formula; system; theory; remark; (+1/0) charge transition level above the VBM of GaN [eV]; (0/-1) charge transition level above the VBM of GaN [eV]; (-1/-2) charge transition level above the VBM of GaN [eV]
(V_N + H) near the interface of GaN(0001) with overlying HfO2; in the GaN, 1.5 Å away from interface 1 with HfO2, gallium face (0001); HISS; "one site in one model; a metastable level in HSE06; includes a wider rearrangement of the stack; its depth differs with its charge; the same calculation in HSE06 missed its lab check"; 2.92; 4.01; 3.72